Computed values

| Compound | Space group | Case | Functional | Remark | Result |
|---|---|---|---|---|---|
| SnSi5 | P21/m | +2% biaxial strain in the (001) plane | WC | doubtful: the gap is so narrow that the bands may be inverted | average electron effective mass 0.31 m_0 |
| C3Si5 | #8 | - | PBE | - | density of states within about 0.2 eV of the Fermi energy 0.213 states/eV per atom |
| KCsClI | #123 | - | PBEsol+D3 | - | mean atomic volume 44.4 Å³/atom |
| Al3InP4 | #215 | +1% biaxial strain parallel to (001) | PBEsol | - | theoretical density 3.049 g/cm3; average nearest-neighbour interatomic distance 2.402 Å; minimum first-shell distance around Al 2.385 Å; longest Al bond length in the first coordination shell 2.386 Å; out-of-plane strain ε⊥ for the (001) orientation -1.070 % |
| Ir3Te5Se | #8 | - | PBE | - | theoretical electronic band gap 0.00 eV |
| Hf2ZrTiO8 | #82 | +2.4% biaxial strain parallel to (100) | r²SCAN+D3(BJ) | doubtful | average electron effective mass 2.51 m_0 |
| Ta2MoC3 | C2/m | -1.5% uniaxial strain along [001] | PBEsol | - | density of states within about 0.4 eV of the Fermi energy 0.392 states/eV per atom; elastic strain energy 3.575 meV atom⁻¹; σ_uniaxial (tensile > 0) -7.194 GPa |
| VW2N3 | #187 | - | SevenNet-0 (machine-learned potential) | - | bulk elastic modulus 325 GPa |